Computed values

r2SCAN ΔSCF on r2SCAN+rVV10 geometries run on non-crystalline HfO2 carrying 6.7 OH per nm² of surface, N atom (bonded to 2 C and Mo; one of 2 alike) of intact adsorbed Mo(NMe2)4, coverage 0.84 per nm² (remark: not checked against measurements; one small patch, and a learned potential made the glass; a lower magnetic state wasn't used; at best metastable, as a reacted form is lower) finished: shift in N 1s binding energy relative to N bonded to 2 C and Mo in the gas-phase Mo(NMe2)4 molecule = -0.56 eV, initial-state part of the N 1s shift (relative to N bonded to 2 C and Mo in gaseous Mo(NMe2)4) = 0.47 eV, final-state (screening) part of the N 1s shift (relative to N bonded to 2 C and Mo in gaseous Mo(NMe2)4) = -1.03 eV
LC-ωPBE-D3(BJ)/SMD//B3LYP-D4 run on OH⁻ attack on a SiH(GeH3)(SiH3)-GeH3 cluster representing SiGe with Si–Ge bond rupture in aqueous medium, 3 further explicit waters, etchant at 1 mol/L, associative path (remark: this method missed its lab check; the change with temperature is unreliable; ωB97M-V's barriers for Ge and SiGe are far above those from measured etch rates) finished: log10 of the per-bond transition state theory rate in s⁻¹ at 80 °C in 1 M etchant = 2.4
LAK on r2SCAN geometries run on amorphous GaZnO_x (Ga/Zn = 1/1), Zn atom (bonded to 3 O; to 4 O without the defect; 1.61 Å from the defect) at an O vacancy (charge 0; the missing O was bonded to 1 Ga and 3 Zn; nearest metals Zn at 1.6 Å, Ga at 1.6 Å, Zn at 1.8 Å, Ga at 3.0 Å and Zn at 3.0 Å) (remark: such values missed their lab check; a learned potential made the glass) finished: ⁶⁷Zn quadrupole coupling C_Q (eQV_zz/h) = -14.6 MHz
r2SCAN meta-GGA run on 3C-silicon carbide (space group No. 216), native C interstitial, 3C polytype, charge +2, D2d symmetry finished: carbon–carbon bond distance in the defect centre = 1.264 Å, net spin magnetic moment = 0 Bohr magnetons
HSE06 hybrid DFT run on zircon-type hafnium orthosilicate, Si–Y defect pair (Si_Hf–Y_Hf), charge -2, spin 1/2, about C1 symmetry, nucleus: Si with 3 O at 1.70 to 1.75 Å, part of the defect and with the most spin (remark: the isotropic part lacks core polarization) finished: ²⁹Si principal hyperfine coupling constant (smallest in magnitude) = -2405 MHz, ²⁹Si principal hyperfine coupling constant (intermediate in magnitude) = -2407 MHz, ²⁹Si A-tensor eigenvalue of greatest magnitude = -2565 MHz
r2SCAN+rVV10 on rescaled r2SCAN geometries run on cubic zirconium monocarbide (space group No. 225), bound B–vacancy pair, with the vacancy on the C site,, B next to 6 Zr, including the vacancy's formation, B taken from B2H6 with release of H2, removed C referred to the pure element (remark: not checked against measurements) finished: energy of solution ΔE_sol (ZPE not included) = 1.32 eV, ZPE-corrected solution energy (ZPE from r2SCAN) = 0.98 eV
DFT-LDA run on monoclinic (P21/c) ZrO2 with La on 3.12% of cation sites and H on 1.56% of anion sites, stress-free, one quasi-random Zr31LaO63H cell (remark: not checked against measurements) finished: energy relative to the polar orthorhombic Pca2_1 phase = -25.6 meV per formula unit
RPBE//rev-vdW-DF2 run on reaction CH3OH* → CH2OH* + H* on Mo(110) with 1.1 toluene per nm² preadsorbed, 1.75 nm² cell (remark: any barrier to entering the layer is left out) finished: transition-state level on the energy profile, with the gas-phase reactant as zero = 0.80 eV
RPBE run on Hf solute at the fcc Cu Σ5 (001) twist grain boundary, one solute atom per 0.64 nm² (remark: only its sign in r2SCAN was checked against measurements; may depend strongly on the coverage) finished: ΔW_sep per solute atom (Rice-Wang), solute at the most stable site of either fracture surface, negative for embrittlement = 0.49 eV
rev-vdW-DF2 run on reaction cyclo[C(CHCH2)CHCHCHCH]* → cyclo[C(CCH2)CHCHCHCH]* + H* on Ni-terminated δ-Ni2Si(100) (axes b < a < c) precovered with 15.3 Si per nm², 1.05 nm² cell (remark: this method missed its lab check on clean surfaces' barriers; the barrier may be too high, as the path starts above the reactants' lowest state) finished: forward activation barrier from the adsorbed reactant = 1.73 eV, ETS(covered) − ETS(clean), both relative to the gas phase = 1.69 eV
r2SCAN meta-GGA run on amorphous InGaO_x (In/Ga = 2/1), In atom (bonded to 6 O; 3.94 Å from the defect) at two interstitial H from a split H2 (charge 0; as one H on metal and a hydroxyl; the metals nearest to either H are In at 1.8 Å, Ga at 2.6 Å, In at 2.7 Å, In at 2.7 Å and In at 2.8 Å) (remark: such values missed their lab check, which had only other elements; a learned potential made the glass) finished: indium-115 quadrupolar coupling C_Q = 239 MHz, EFG asymmetry parameter η = 0.85
binary-encounter-Bethe (BEB) theory on G0W0 levels//ωB97X-D3(BJ) run on gaseous VS2, name: vanadium disulfide (remark: not checked against measurements) finished: peak total electron-impact ionisation cross-section = 12.4 Å², E(σ_max) for electron-impact ionization = 62 eV
RPBE//r2SCAN+rVV10 run on ScF3(100) (6-fold coordinated site), ligand transfer F* + AlCl(CH3)2 → Cl* + AlF(CH3)2, which hands Cl to a top Sc atom (originally bonded to 6 F), 1.62 nm² cell (remark: r2SCAN+rVV10 missed its lab check on barriers; a higher saddle may lie on the way; a lower path may exist) finished: E(TS) − E(adsorbed state) = 0.82 eV, transition-state energy relative to the separated reactants = -0.07 eV, transition-state energy relative to the adsorbed products = 1.18 eV, highest overall barrier between any state and a later state, with the desorption step counted = 1.37 eV
PBE0-D3(BJ)/SMD//B3LYP-D4 run on HF attack on a Si(GeH3)(OH)2-GeH3 cluster representing SiGe with Si–Ge bond rupture in aqueous medium, 2 further explicit waters, etchant at 1 mol/L, an alternative to the lowest path found, associative path (remark: this method missed its lab check; ωB97M-V's barriers for Ge and SiGe are far above those from measured etch rates) finished: Gibbs free energy of activation ΔG‡ at 25 °C for the greatest climb from the reactants or any previously reached minimum = 72.9 kJ mol⁻¹
r2SCAN ΔSCF on HSE06 geometries run on Si3N4/Si(001), Si atom (bonded to 4 Si at 2.36 to 2.51 Å; 4.2 Å from the defect's centre; 8.1 Å into the Si from the other interface) at interstitial H (charge -1; 8.1 Å into the Si from the interface) in a stack (remark: atoms' shifts narrowly missed their lab check; one small model of the interface; the frozen core made Si's shifts 12% too large in test molecules) finished: Si 2p chemical shift relative to the same atom in the absence of the defect = -0.69 eV
r2SCAN on HSE06 geometries run on rutile stannic oxide, Sn-site Tc, charge +1, spin 1, about C2h symmetry, nucleus: O with 3 Sn at 2.05 to 2.08 Å, 3.79 Å from the atom with the most spin, mean of 4 alike finished: ¹⁷O nuclear quadrupole coupling e²Qq/h = 6.42 MHz, atomic spin population (Voronoi partitioning) = 0.011 electrons
r2SCAN+rVV10 run on α-quartz-type SiO2(10-10) with a vicinal silanol density of 7.6 per nm², Si atom (in SiH3; bonded to 3 H, and to O of the surface) of the adsorbed product of the step O-H* + SiH3(NiPr2) → O-SiH3* + HNiPr2, coverage 0.76 per nm² (remark: the product may have lower forms) finished: shortest Si–H bond = 1.47 Å, largest bond length d(Si–H) = 1.48 Å, silicon–oxygen bond distance to the surface = 1.67 Å, z − z(top heavy atom of the adsorbate-free surface) = 1.3 Å
r2SCAN meta-GGA run on monoclinic Al8Mo3 (space group No. 12), O–vacancy defect pair (O_i–V_Mo), vacancy on the 4i Mo site, cell with β = 101° finished: point-defect relaxation volume from a 220-site supercell calculation = 1.7 Å^3, distance from the point-defect atom to the closest aluminum atom = 1.85 Å, d(O–vac) = 1.52 Å
ωB97X-D3(BJ) run on gas-phase silylation Ir(acac)(cod) + SiHCl3 → Ir(SiCl3)(cod) + Hacac, Hacac: acetylacetone (enol), acac: acetylacetonate, cod: 1,5-cyclooctadiene (remark: an atom bridges the metal and another atom in the product) finished: entropy of reaction at 298 K and 1 bar = 35.1 J/(mol K), ΔZPVE from reactants to products = 1.9 kJ mol⁻¹
r2SCAN meta-GGA run on hexagonal molybdenum monocarbide (space group No. 187), C-site Fe, rich limits set by the pure elements or spontaneous vacancies, ignoring other compounds (remark: not checked against measurements) finished: heat of solution of bulk iron at the Mo-rich limit = 4.55 eV, heat of solution of bulk iron at the C-rich limit = 4.98 eV
DFT (PBEsol) run on cubic nickel disilicide (space group No. 225), fluorite-type structure, in tension along [100], other stresses relaxed (remark: past the first instability in r2SCAN) finished: true stress at 55% elongation = 31.7 GPa, true stress at 57.5% elongation = 32.0 GPa, true stress at 60% elongation = 32.2 GPa, true stress at 62.5% elongation = 32.3 GPa, true stress at 65% elongation = 32.1 GPa, true stress at 67.5% elongation = 31.8 GPa
PW6B95-D3(BJ)//ωB97X-D3(BJ) run on gas-phase oxidative addition Ru(cod)(CO)2 + Si2H6 → Ru(SiH3)2(cod)(CO)2, cod: 1,5-cyclooctadiene (remark: the same calculation in ωB97M-V missed its lab check on transition metals' reaction enthalpies) finished: ΔHr(T = 298 K) = -162.2 kJ mol⁻¹
r2SCAN meta-GGA run on a-In–Ga–Zn–O with cation ratio In:Ga:Zn = 1:4:1, Ga atom (bonded to 5 O; 3.92 Å from the defect) at interstitial H (charge -1; as a hydroxyl; nearest metals Ga at 2.5 Å, Zn at 2.7 Å, In at 2.7 Å, Ga at 3.0 Å and In at 3.0 Å) (remark: not checked against measurements; a learned potential made the glass; it may ionize in a larger cell; metals trap two of the electrons, and in HSE06 such forms are almost never as stable as charge +1; includes a lasting rearrangement of the glass; without the cell's charged background, about 0.2 eV higher per unit of positive charge; with the core hole its sign may differ) finished: initial-state contribution to the Ga 1s binding energy shift from the average over Ga atoms in the defect-free film = 0.08 eV, Ga 1s BE shift (initial state only, same atom, defective minus pristine) = -0.08 eV
HSE06 on r2SCAN+rVV10 geometries run on HfO2:La (Pca2₁, 6.25% cation-site substitution, 1.56% of O sites vacant for charge balance), (111) film at -2% biaxial strain, one quasi-random Hf30La2O63 cell, uniform polarization reversal with oxygen crossing the cation planes, through Pbcm finished: calculated bandgap (at the transition state) = 4.9 eV